{"compound": "V10Ge7", "space_group": "P-31m", "system": "neutral vanadium-on-Ge antisite defect (6-fold site), 34-atom cell, V-rich", "method": "HSE", "remark": "doubtful: it includes the strain energy of another functional's geometry", "formation energy [eV]": 0.2}
{"compound": "Fe2Pd5(001) surface", "space_group": "C2/c", "system": "3.5 Å film", "method": "HISS", "remark": "doubtful: it includes the strain energy of another functional's geometry", "surface energy σ [J m⁻²]": 1.6}
{"compound": "Ti3Nb2Ge3", "space_group": "P63/mcm", "system": "neutral Nb-on-Ge antisite, 32-atom cell, from the pure elements", "method": "r2SCAN+SOC", "remark": "doubtful: it includes the strain energy of another functional's geometry", "formation energy [eV]": 3.0}
{"compound": "IrSb", "space_group": "P6_3/mmc", "method": "r2SCAN+SOC", "remark": "doubtful: it includes the strain energy of another functional's geometry", "formation energy from the elements [eV/atom]": -0.2}
{"compound": "ordered AlP0.6Sb0.4(100) surface", "space_group": "Imm2", "system": "6.1 Å film", "method": "HISS", "ionization potential (IP) [eV]": 5.9}
{"compound": "Hf4S7Se", "space_group": "Cm", "system": "sheet, 2 layers", "method": "r2SCAN+rVV10", "orientationally averaged effective hole mass (harmonic average) [m_e]": 0.257}
{"compound": "Nb4SnC2S(11-20) surface", "space_group": "P-6m2", "system": "4.9 Å film", "method": "HISS", "calculated VBM–CBM gap [eV]": 0.0}
{"compound": "HfTiZnGa", "space_group": "I-4m2", "method": "DFT-LDA", "density of states within about 0.2 eV of the Fermi energy [states/eV per atom]": 0.809, "⟨vF⟩ [10⁵ m/s]": 3.265}
{"compound": "CaRuCuSi2", "space_group": "I-4m2", "system": "(100) surface, 6.0 Å film", "method": "DFT-LDA", "work function Φ [eV]": 4.2}
{"compound": "LiAg2VS3Se", "space_group": "Cm", "method": "HSEsol", "threshold energy for strong absorption (10 per micrometer) [eV]": 2.628, "reflectance at 589 nm [%]": 19.90, "index of refraction at 589 nm": 2.605, "extinction coefficient κ (λ = 589 nm)": 0.111, "index of refraction at 193 nm": 1.607, "extinction coefficient κ (λ = 193 nm)": 0.713}
{"compound": "WB2(11-20) surface", "space_group": "R-3m", "system": "11.7 Å film", "method": "r2SCAN+SOC", "work function Φ [eV]": 4.5}
{"compound": "CsCuCoS2", "space_group": "I-4m2", "system": "(100) surface, 3.8 Å film", "method": "r²SCAN", "remark": "doubtful", "near-EF spin polarization [%]": 22.87}